DFT results

Mo(110), with half a layer of O in threefold hollows (2×1), N atom (bonded to 5 Mo of the surface) of reacted NF3 (split into N (on Mo) and 3 × F (on Mo)), coverage 0.89 per nm² by r2SCAN+rVV10 (remark: other products may be lower) -> shortest bond length N-Mo (to the surface) 1.92 Å, longest bond length N-Mo (to the surface) 2.44 Å, height above the adsorbate-free surface's top heavy atom -1.1 Å